Simulation summary

At the HSE06 on r2SCAN+rVV10 geometries level, tantalum substituted on the hafnium site at the 180° domain wall on (100) in ferroelectric Pca2_1 Hf₀.₅Zr₀.₅O₂ (with the tetragonal pattern reversed and the polar layers in register, cations ordered in planes that alternate along c, charge +1, defect at (0, 0, 0) of the non-polar parent's cell, one defect per 51 Å² of wall, wall moving with oxygen crossing the cation plane) (remark: not checked against measurements; uncorrected for its images' field, which can attract the wall) shows a barrier to the wall stepping through the defect in the more favorable direction of 0.164 eV, a barrier to the wall stepping through the defect in the less favorable direction of 0.235 eV, a highest overall energy barrier for domain-wall motion past the defect in the easier direction of 0.196 eV and an overall activation energy for the domain wall to cross the defect, harder direction of 0.235 eV.